First-principles data

According to harmonic transition-state theory on optB88-vdW//rev-vdW-DF2, the reaction Ni(CH2CHCH2)(Cp)* → Ni(CH2CCH2)(Cp)* + H* on Ni-terminated δ-Ni2Si(100) (axes b < a < c) precovered with 1.9 CH2CHCH2 per nm² (1.05 nm² cell) (remark: the same calculation in rev-vdW-DF2 missed its lab check on clean surfaces' barriers; the layer rearranges into a higher form than its reference, and a lower one may exist; close to its periodic image, so may depend on the cell's size; DFT didn't follow the whole path; may be too fast, as any rise to the separated fragments isn't counted) has a log10 of the reactive sticking probability at 300 °C, assuming no blocking by the layer of 0.0.

According to harmonic transition-state theory on RPBE//rev-vdW-DF2, H2O* dissociating to OH* + H* on Ru(10-15) at 2.4 Me-amd/nm² (1.69 nm² cell, Me-amd: N,N'-dimethylacetamidinate) (remark: any barrier to entering the layer is left out) has a log10 of the reactive sticking probability at 300 °C, assuming no blocking by the layer of -7.3.

At the harmonic transition-state theory on optB88-vdW//rev-vdW-DF2 level, RuH2(PF3)4* → RuH(PF3)4* + H* over Al-terminated RuAl(100) in the presence of 4.3 C2H5 per nm² (1.61 nm² cell) (remark: the same calculation in rev-vdW-DF2 missed its lab check on clean surfaces' barriers; the program warned about an electronic state; may be too fast, as any rise to the separated fragments isn't counted) shows a log10 of the reactive sticking probability at 300 °C, assuming no blocking by the layer of -9.1.

At the harmonic transition-state theory on rev-vdW-DF2 level, the reaction Rh(acac)(cod)* → Rh(CH3C(O)CHC(CH2)O)(cod)* + H* on Rh(111) precovered with 5.7 CO per nm² (1.57 nm² cell, acac: acetylacetonate, cod: 1,5-cyclooctadiene) (remark: this method missed its lab check on clean surfaces' barriers; any barrier to entering the layer is left out; may be too fast, as any rise to the separated fragments isn't counted) shows a log10 of the reactive sticking probability at 300 °C, assuming no blocking by the layer of 0.0.

According to harmonic transition-state theory on optB88-vdW//rev-vdW-DF2, *Ir(CH2CHCH2)(CO)3 → *Ir(CH2CHCH)(CO)3 + *H on Ir(211) predosed with oxygen to 7.7 atoms nm⁻² (1.82 nm² cell) (remark: the same calculation in rev-vdW-DF2 missed its lab check on clean surfaces' barriers; a lower path, on which other bonds change too, may exist; the path may rise further; only an estimate, as no saddle converged; may be too fast, as any rise to the separated fragments isn't counted) has a log10 of the reactive sticking probability at 300 °C, assuming no blocking by the layer of 0.0.

According to harmonic transition-state theory on r2SCAN+rVV10//rev-vdW-DF2, the reaction Co(iPr-dad)2* → Co(CH3CH(CH3)NCHCNCH(CH3)CH3)(iPr-dad)* + H* on Si-terminated CoSi2(111) precovered with 4.0 CH3 per nm² (1.49 nm² cell, iPr-dad: 1,4-diisopropyl-1,4-diazabutadiene) (remark: the same calculation in rev-vdW-DF2 missed its lab check on clean surfaces' barriers; the layer rearranges into a higher form than its reference, and a lower one may exist; any barrier to entering the layer is left out; may be too fast, as any rise to the separated fragments isn't counted) has a log10 of the reactive sticking probability at 300 °C, assuming no blocking by the layer of -4.9.

At the harmonic transition-state theory on RPBE//rev-vdW-DF2 level, the reaction MoH2(EtCp)2* → MoH2(EtCp)* + (EtCp)* on Mo(110) precovered with 9.1 CO per nm² (1.75 nm² cell) (remark: the barrier may be far too high, as the path may not begin at the reactant's lowest pose; the barrier may be far too high, as the top wasn't joined to the reactant; no saddle, as the path falls straight to the products; may be too fast, as any rise to the separated fragments isn't counted) shows a log10 of the reactive sticking probability at 300 °C, assuming no blocking by the layer of -28.2.

According to harmonic transition-state theory on r2SCAN+rVV10//rev-vdW-DF2, the reaction Ti(N(CH3)2)2Cl2* → Ti(N(CH3)2)Cl2* + N(CH3)2* on Si-terminated C54-TiSi2(111) precovered with 7.3 CH3 per nm² (1.36 nm² cell) (remark: the same calculation in rev-vdW-DF2 missed its lab check on clean surfaces' barriers; the layer has a lower arrangement that the search missed; the surface itself rearranges; counts from the reactant's rearranged layer; the top may be too high, as its layer is in a higher form than the reactant's; may include a further rebuilding of the surface; a lower path, on which other bonds change too, may exist; may be too fast, as any rise to the separated fragments isn't counted) has a log10 of the reactive sticking probability at 300 °C, assuming no blocking by the layer of -34.5.